At the WC level, VCrRu2 in P4/mmm (remark: doubtful: it includes the strain energy of another functional's geometry) shows a mixing enthalpy with respect to Pm-3m VRu and Pm-3m CrRu of -26.08 meV atom⁻¹.